DFT results

| compound | symmetry | theory | remark | formation energy per atom [eV/atom] |
|---|---|---|---|---|
| alpha2-Ti3Ga | - | r2SCAN | doubtful: it includes the strain energy of another functional's geometry | -0.4 |
| Janus PtSSe | P3m1 | LDA | - | -0.5 |
| WNi | P4/mmm | LDA | doubtful: it includes the strain energy of another functional's geometry | 0.0 |
| Ge7Si5 | C2 | r2SCAN+rVV10 | doubtful: it includes the strain energy of another functional's geometry | 0.0 |